Simulation summary

| Formula | Symmetry | Case | experimental value | Theory | Remark | Result |
|---|---|---|---|---|---|---|
| CsHf4Ti2Si10Te2 | Amm2 | - | - | r²SCAN+rVV10 | - | crystallographic density Dx 6.93 g/cm3; decomposition energy ΔEd (compound minus competing phases) 47 meV per atom; atomisation energy per atom 5.44 eV per atom; total density of states (TDOS) at EF 0.26 per eV per atom |
| HfLa7 | Fm-3m, #225 | - | - | LDA | - | magnetization M 0.00 μB per atom |
| BiThLiTe | P-3m1, #164 | - | - | r²SCAN+D4 | - | calculated bandgap energy 1.23 eV |
| GaNi2Mg(110) surface | Fm-3m, #225 | - | - | r²SCAN | on (110), next to Ni | DFT-r2SCAN energy of side-by-side H2 dissociation products -1.23 eV |
| Sn2IrLi | P-3m1, #164 | - | - | r²SCAN+rVV10 | - | crystallographic density Dx 8.73 g/cm3; atomisation energy per atom 4.29 eV per atom; total density of states (TDOS) at EF 0.517 per eV per atom |
| MnSi | Pm-3m, #221 | spin-paired calculation | MnSi (P213): formation enthalpy -14.48 kcal/mol (298 K) | r²SCAN | - | E_form -0.11 eV per atom |
| Y3SrSi4 | Pmmn, #59 | - | - | r²SCAN | - | shear modulus 55 GPa; tensile modulus 130 GPa |
| Y2Zr7N10 | P-1 | - | - | r²SCAN | - | shear modulus 146 GPa; tensile modulus 358 GPa |